compound  space group  system  functional  remark  ΔH_f [eV/atom]
LiAuSb  P4/nmm  -  r2SCAN  -  -0.2
AgCuMn2As2  Pm  -  PBE  -  0.0
MoSeTe  P-6m2  -  r2SCAN  doubtful: it includes the strain energy of another functional's geometry  -0.5
LaMnAu2  P4/mmm  -  PBEsol  -  -0.3
RuMoSi4  Cmme  -  LDA  doubtful: it includes the strain energy of another functional's geometry  -0.5
Nb3W3Co6Ag  Cm  -  AM05  doubtful: it includes the strain energy of another functional's geometry  0.0
HgAsNI2  Amm2  -  rev-vdW-DF2  -  0.2
SiSn  P63mc  started as P63mc (form 2)  PET-MAD-S 1.6 (machine-learned potential)  -  0.2
ReSSe  R3m  -  MS2  doubtful: it includes the strain energy of another functional's geometry  -0.1
NbVSiGe  Pmmm  -  PET-MAD-S 1.6 (machine-learned potential)  -  -0.2
Ga2Al3P5  R3m  -  r2SCAN  -  -0.7
WV3N4  P-3m1  -  PBE  doubtful: it includes the strain energy of another functional's geometry  -0.9